Simulation summary

hybrid DFT (HSE06) predicts that Al on Si's site next to In on Si's site in diamond cubic Si [Fd-3m] (charge -1, spin 1/2, about C3v symmetry, nucleus: Si with 4 Si at 2.34 to 2.36 Å, 6.17 Å from the atom with the most spin, mean of 3 alike) has a ∫(ρ↑ − ρ↓) dV over the atom's Voronoi cell of 0.025 electrons, a s contribution to the site's PAW-sphere spin magnetisation of 0.002 electrons, a PAW-sphere p spin population of the atom of 0.008 electrons and a d-projected spin magnetization within the atom's PAW sphere of 0.002 electrons.
transition-state theory on ωB97M-V//r²SCAN+rVV10 gives the reaction O-SiH2I* + H2O → O-SiH2(OH)* + HI (co-reactant's ligand exchange; following O-H* + SiH2I2 → O-SiH2I* + HI; the grafted Si is bonded to one O of the surface) on OH-covered a-InGaZnO4 with 6.9 OH nm⁻² (in-plane supercell area 1.16 nm²) (remark: r2SCAN+rVV10 missed its lab check on barriers; a higher saddle may lie on the way; a lower path may exist; one patch of a glass that a learned potential made; the products lie above the transition state) a log10 of the rate constant in s⁻¹ from an intermediate at 400 °C of 6.8.
harmonic transition-state theory on optB88-vdW//rev-vdW-DF2 predicts that decomposition of adsorbed CH3CO to adsorbed CH3 and adsorbed CO on Ru(0001) with 13.8 preadsorbed O atoms per nm² (slab cell with a surface area of 1.02 nm²) (remark: the same calculation in rev-vdW-DF2 missed its lab check on clean surfaces' barriers; the layer rearranges into a higher form than its reference, and a lower one may exist) has a log10 of the forward rate coefficient in s⁻¹ at 200 °C of -0.4, a log10 of the forward rate coefficient in s⁻¹ at 300 °C of 1.8, a log10 of the forward rate coefficient in s⁻¹ at 400 °C of 3.4 and a log10(k_rev/s⁻¹) at 300 °C, per site at unit coverages of 6.6.
r²SCAN molecular dynamics gives one impact of a neutral 15 eV Ar atom on pristine Mo(110) (projectile launched perpendicular to the surface, aimed to miss top-layer molybdenum by 0.87 Å and molybdenum 2.1 Å deep by 0.84 Å, 0 K substrate, depths taken from the highest host atom, negative above it) (remark: one trajectory, not a mean) an E_k(projectile) at t = 1.3 fs of 15.03 eV, an E_k(projectile) at t = 8.9 fs of 15.01 eV, an E_k(projectile) at t = 16.6 fs of 14.81 eV, an E_k(projectile) at t = 24.3 fs of 13.84 eV, an E_k(projectile) at t = 32.9 fs of 7.69 eV and an E_k(projectile) at t = 37 fs of 3.50 eV.
HSEsol gives Sn on Hf's site in monoclinic HfO2 [P21/c] (in its lowest form at each charge) (remark: not checked against measurements) a relaxation volume ΔV_rel of the +1 charge state, Fermi energy at the valence band edge of 0.1 Å^3 and a ΔV_rel (q = +1, E_F = E_C) of 1.9 Å^3.
RPBE predicts that an ordered alloy with scandium at a site fraction x = 1/2 on the aluminum sublattice of AlN [P6_3mc] (B4 (wurtzite) lattice, electrically neutral P3m1 cell of AlScN2, layered ordering with all-Sc (0001) planes, [-12-10] shear deformation on (10-10), all other stresses held at zero) has a shear force per unit deformed area at 21% shear strain of 7.97 GPa.
r²SCAN + one-dimensional multiphonon theory with HSE06 coupling predicts that a tantalum-for-silicon substitution in β-Si3N4 (total magnetization (μB): 1 for q = 0, 0 for q = -1) (remark: the spin is unsure; a lower electronic state was found; depends on where the coupling is taken; such values missed their lab check badly, and real capture can be far faster) has an electron capture cross section by direct multiphonon emission at room temperature for the defect in charge state 0 of 2.6e-14 cm².
r²SCAN+rVV10 gives an In cluster (n = 4) deposited on α-cristobalite SiO2(101) with 4.9 Q³ (single) silanols per nm² (no chemical reaction with the support) (remark: this method missed its lab check; a larger cell may hold a lower, longer shape; the flat form isn't level) an energy of the heaped or upright form less the flat-lying form of 0.40 eV.
PBEsol at r²SCAN's lattice gives the oxygen self-interstitial next to a hydrogen interstitial defect in monoclinic ZrO2 [P2_1/c] (defect charge -1, C1 point symmetry) a H···O distance from the defect H atom to the nearest acceptor it points toward of 1.929 Å and an O–H bond length at the defect of 0.982 Å.
rev-vdW-DF2 gives Ni(acac)2 adsorbed on Ni/Si-terminated NiSi(111) (acac: acetylacetonate) (remark: this method missed its lab check on binding energies; an adsorbed state has a lower form, perhaps behind a barrier) a G_ads (harmonic), 10 Pa, 200 °C of -0.91 eV, a G_ads (harmonic), 10 Pa, 300 °C of -0.58 eV and a G_ads (harmonic), 10 Pa, 400 °C of -0.26 eV.
CCSD(T)//ωB97X-D3(BJ) predicts that neutral loss of CO on electron ionization of gaseous RhH(CO)3 (products: RhH(CO)2⁺ + CO + 2 e⁻) (remark: not checked against measurements) has a 0 K thermochemical threshold energy of 9.54 eV.
PBE0-D3(BJ) gives the gas-phase reaction PBr3 + H2O → PBr2(OH) + HBr (remark: not checked against measurements) a reaction enthalpy at 298 K of -8.1 kJ mol⁻¹ and a reaction entropy ΔS_r (298 K, 1 bar) of 2 J/(mol K).